We ran learned potential, on a structure that it relaxed and DFT didn't on a tetragonal Hf₂Cu₂In(001) slab [P4/mbm] and found that its adsorption energy of Cl by a learned potential, which relaxed the structure is -3.17 eV, its adsorption energy of OH by a learned potential, which relaxed the structure is -2.54 eV and its adsorption energy of Cl less that of OH by a learned potential, which relaxed the structure is -0.63 eV.